Calculated properties

Formula  Space group  Functional  Result
SrAg2SnSe2S2  #5  r²SCAN+rVV10  field gradient Vzz (Se) 25.7 ×10²¹ V/m²; field gradient's asymmetry (Se) 0.64; field gradient Vzz (S) 11.1 ×10²¹ V/m²; field gradient's asymmetry (S) 0.66; quadrupole coupling size (S) 18.7 MHz; highest NQR line (S) 9.99 MHz
Y4RuZn3  #123  r2SCAN  field gradient Vzz (Ru) 3.55 ×10²¹ V/m²; field gradient's asymmetry (Ru) 0.00; quadrupole coupling size (Ru) 39.5 MHz; highest NQR line (Ru) 11.8 MHz
Ag2CuGaF6  #14  r2SCAN  field gradient Vzz (Ag) -2.76 ×10²¹ V/m²; field gradient's asymmetry (Ag) 0.91; field gradient Vzz (Cu) 1.61 ×10²¹ V/m²; field gradient's asymmetry (Cu) 0.30; quadrupole coupling size (Cu) 8.57 MHz; highest NQR line (Cu) 4.35 MHz
Zr5Sn3B  #193  r2SCAN  field gradient Vzz (Sn) -13.6 ×10²¹ V/m²; field gradient's asymmetry (Sn) 0.76; field gradient Vzz (B) 0.44 ×10²¹ V/m²; field gradient's asymmetry (B) 0.00; quadrupole coupling size (B) 0.430 MHz; highest NQR line (B) 0.215 MHz
BaAg2GaS4  #23  r2SCAN  field gradient Vzz (Ag) 8.58 ×10²¹ V/m²; field gradient's asymmetry (Ag) 0.99; field gradient Vzz (Ba) -3.17 ×10²¹ V/m²; field gradient's asymmetry (Ba) 0.14; quadrupole coupling size (Ba) 18.1 MHz; highest NQR line (Ba) 9.08 MHz
La4Ir3Ga16  #123  r2SCAN  field gradient Vzz (La) 3.51 ×10²¹ V/m²; field gradient's asymmetry (La) 0.89; quadrupole coupling size (La) 17.5 MHz; highest NQR line (La) 3.42 MHz
Ba5Y8Mn4O21  #87  r²SCAN+U  field gradient Vzz (Mn) 4.49 ×10²¹ V/m²; field gradient's asymmetry (Mn) 0.18; quadrupole coupling size (Mn) 35.9 MHz; highest NQR line (Mn) 10.7 MHz
C17H12Cl2N2O2Pb  #2  r²SCAN+rVV10  field gradient Vzz (Pb) -19.0 ×10²¹ V/m²; field gradient's asymmetry (Pb) 0.76